Calculated properties

[r²SCAN + Landauer transport] Ag solute at the Σ5 (210)[001] STGB in bcc Mo, on Mo sites, solute coverage 1.13 atoms/nm² (remark: this method missed its lab check on pure metals' clean boundaries; may not be converged): excess specific resistance relative to the clean boundary = 0.053 fΩ m², specific resistance = 0.998 fΩ m², average electron reflection coefficient = 54.7 %, areal Landauer conductance = 0.5484 ×10¹⁵ S/m²
[r²SCAN + Landauer transport] Al-decorated (101̄2)[12̄10] symmetric tilt grain boundary in hcp Ru, on Ru sites, solute coverage 1.46 atoms/nm² (remark: this method missed its lab check on pure metals' clean boundaries; may not be converged): excess specific resistance relative to the clean boundary = 0.016 fΩ m², specific resistance = 0.561 fΩ m², average electron reflection coefficient = 49.4 %, areal Landauer conductance = 0.8816 ×10¹⁵ S/m²